According to r2SCAN+rVV10, HfZnP (space group #62) has a net spin moment of 0.00 μB per atom.